Simulation summary

r²SCAN-L predicts that Sn_Al (site 1 of 3) in AgAl5 [P4/mmm] (1 out of 20) (remark: doubtful) has a density of states within about 0.4 eV of the Fermi energy of 0.346 states/eV per atom.

PBEsol gives Si substituting for Ga (8-fold site) in MgCo4Ga3 [R-3m] (1 in 12) a density of states within about 0.4 eV of the Fermi energy of 0.490 states/eV per atom.